r2SCAN predicts that the N interstitial in elemental silicon (charge state -1) (remark: its structure depends on the supercell's size) has a nitrogen–silicon distance for the 2 closest silicon neighbors of 1.64 Å and a d(N–Si) for the 3rd–4th nearest Si atoms of 2.80 Å. HSE06 predicts that interstitial N in zinc-blende GeSi (F-43m) (ordered model, charge +1) (remark: rough, as its electronic state depends on the k-points) has a nitrogen–silicon distance for the 2 closest silicon neighbors of 1.76 Å, a longitudinal force constant ΦL(N–Si) for the 2 Si atoms nearest to N of 14.9 eV/Å², a d(N–Ge) to the closest Ge atom of 1.84 Å and a bond-stretching force constant k between N and its nearest Ge neighbor of 16.8 eV/Å².